BiCuS2SeSr (Cmcm); r2SCAN; heat of formation: -1.02 eV atom⁻¹